[LAK on r2SCAN geometries] amorphous InGaZnO_x (In/Ga/Zn molar ratio 1/1/2), O atom (bonded to 1 In and 3 Zn; 3.39 Å from the defect) at an O vacancy (charge 0; the missing O was bonded to 1 Ga and 3 Zn; nearest metals Ga at 1.4 Å, Zn at 1.7 Å, Zn at 2.0 Å, Zn at 2.2 Å and In at 2.9 Å) (remark: such values missed their lab check; a learned potential made the glass): quadrupole coupling C_Q of ¹⁷O = -2.60 MHz
[HSE06 on r2SCAN geometries] InGaZnO4 (amorphous), O atom (neighbours Ga at 1.92 Å (which has 5 O), Zn at 1.92 Å (3 O), Zn at 1.97 Å (4 O); 3.32 Å from the defect) at an O vacancy (charge 0; the missing O was bonded to 1 In, 1 Ga and 2 Zn; nearest metals Ga at 1.8 Å, In at 2.3 Å, Zn at 2.5 Å, Zn at 2.5 Å and Zn at 3.2 Å) (remark: such values missed their lab check; a learned potential made the glass): quadrupole coupling C_Q of ¹⁷O = 2.94 MHz, field-gradient asymmetry η = 0.80
[r²SCAN] amorphous Ga-Zn oxide (Ga:Zn = 2:1), O atom (bonded to 2 Ga and 2 Zn; 3.82 Å from the defect) at interstitial H (charge -1; as a hydroxyl; nearest metals Ga at 2.4 Å, Ga at 2.4 Å, Ga at 2.5 Å, Ga at 2.5 Å and Ga at 2.6 Å) (remark: such values missed their lab check; a learned potential made the glass; metals trap two of the electrons, and in HSE06 such forms are almost never as stable as charge +1): quadrupole coupling C_Q of ¹⁷O = -2.85 MHz, field-gradient asymmetry η = 0.76
[r2SCAN with semicore states] amorphous InGaZnO_x (In/Ga/Zn molar ratio 4/2/3), O atom (bonded to 3 In and 1 Zn at 2.02 to 2.25 Å), defect-free, quenched sample 4 (remark: such values missed their lab check; a learned potential made the glass): quadrupole coupling C_Q of ¹⁷O = 1.64 MHz
[r²SCAN] amorphous Ga2O3, O atom (bonded to 3 Ga; 3.58 Å from the defect) at interstitial H (charge -1; as H on metal; nearest metals Ga at 1.7 Å, Ga at 1.8 Å, Ga at 2.6 Å, Ga at 3.2 Å and Ga at 3.4 Å) (remark: such values missed their lab check; a learned potential made the glass; usually not the lowest form at this charge): quadrupole coupling C_Q of ¹⁷O = 5.75 MHz, field-gradient asymmetry η = 0.37
[LAK on r2SCAN geometries] non-crystalline Ga-Zn oxide of metal composition Ga:Zn = 5:1, O atom (bonded to 3 Ga; 4.00 Å from the defect) at interstitial H (charge -1; as H on metal; nearest metals Zn at 1.7 Å, Ga at 1.7 Å, Zn at 3.1 Å, Ga at 3.2 Å and Zn at 3.2 Å) (remark: such values missed their lab check; a learned potential made the glass; usually not the lowest form at this charge; includes a lasting rearrangement of the glass): quadrupole coupling C_Q of ¹⁷O = 5.39 MHz
[r²SCAN] amorphous InGaZnO_x (In/Ga/Zn molar ratio 5/1/6), O atom (bonded to 1 In, 1 Ga and 1 Zn; 3.57 Å from the defect) at interstitial H (charge -1; as H on metal; nearest metals In at 2.1 Å, In at 2.2 Å, In at 2.2 Å, In at 2.9 Å and Zn at 2.9 Å) (remark: such values missed their lab check; a learned potential made the glass; usually not the lowest form at this charge): quadrupole coupling C_Q of ¹⁷O = 4.00 MHz, field-gradient asymmetry η = 0.74
[LAK on r2SCAN geometries] amorphous InGaZnO_x (In/Ga/Zn molar ratio 1/1/4), O atom (bonded to 4 Zn; 2.69 Å from the defect) at interstitial H (charge -1; as H on metal; nearest metals Zn at 1.7 Å, Zn at 1.7 Å, In at 2.8 Å, Ga at 3.0 Å and Zn at 3.4 Å) (remark: such values missed their lab check; a learned potential made the glass; usually not the lowest form at this charge; the sign means little, as η is near 1): quadrupole coupling C_Q of ¹⁷O = 1.90 MHz
[HSE06 on r2SCAN geometries] non-crystalline In-Zn oxide of metal composition In:Zn = 2:1, O atom (bonded to 2 In and 2 Zn; 2.78 Å from the defect) at interstitial H (charge -1; as a hydroxyl; nearest metals Zn at 2.2 Å, In at 2.6 Å, Zn at 2.9 Å, In at 3.1 Å and In at 3.1 Å) (remark: such values missed their lab check; a learned potential made the glass; the structure isn't a minimum in HSE06; it may ionize in a larger cell; metals trap two of the electrons, and in HSE06 such forms are almost never as stable as charge +1; includes a lasting rearrangement of the glass; the sign means little, as η is near 1): quadrupole coupling C_Q of ¹⁷O = 1.45 MHz
[r²SCAN] amorphous In-Ga-Zn oxide (In:Ga:Zn = 3:1:1), O atom (bonded to 1 In, 1 Ga and 1 Zn; to 1 In, 1 Ga and 2 Zn without the defect; 3.98 Å from the defect) at interstitial H (charge -1; as a hydroxyl; nearest metals Zn at 2.3 Å, Zn at 2.4 Å, Ga at 2.5 Å, Ga at 2.6 Å and In at 2.6 Å) (remark: such values missed their lab check; a learned potential made the glass; it may ionize in a larger cell; metals trap two of the electrons, and in HSE06 such forms are almost never as stable as charge +1): quadrupole coupling C_Q of ¹⁷O = 3.73 MHz, field-gradient asymmetry η = 0.45
[r²SCAN] amorphous InGaZnO_x (In/Ga/Zn molar ratio 2/1/1), O atom (bonded to 2 In, 1 Ga and 1 Zn; to 3 In and 1 Ga without the defect; 2.55 Å from the defect) at interstitial H (charge -1; as H on metal; nearest metals Zn at 1.6 Å, Zn at 1.7 Å, In at 2.6 Å, Ga at 2.9 Å and Zn at 3.2 Å) (remark: such values missed their lab check; a learned potential made the glass; usually not the lowest form at this charge; includes a lasting rearrangement of the glass; the sign means little, as η is near 1): quadrupole coupling C_Q of ¹⁷O = 1.64 MHz, field-gradient asymmetry η = 0.96
[r²SCAN] amorphous InGaZnO_x (In/Ga/Zn molar ratio 2/1/2), O atom (bonded to 3 In and 1 Zn; 3.78 Å from the defect) at interstitial H (charge -1; as a hydroxyl; nearest metals Ga at 2.3 Å, In at 2.4 Å, In at 2.6 Å, Zn at 2.7 Å and In at 2.9 Å) (remark: such values missed their lab check; a learned potential made the glass; metals trap two of the electrons, and in HSE06 such forms are almost never as stable as charge +1): quadrupole coupling C_Q of ¹⁷O = 2.59 MHz, field-gradient asymmetry η = 0.31